At the rev-vdW-DF2 level, Ir(CF3C(O)CC(CF3)O)(ads) on Ir(100) shows a shortest bond from adsorbate Ir to surface Ir of 2.48 Å, a shortest bond from adsorbate O to surface Ir of 2.10 Å, a shortest bond from adsorbate C to surface Ir of 2.08 Å, a longest O-C bond length within the adsorbate of 1.39 Å, a longest C-C bond length within the adsorbate of 1.55 Å and a Ir-O bond length within the adsorbate of 2.04 Å.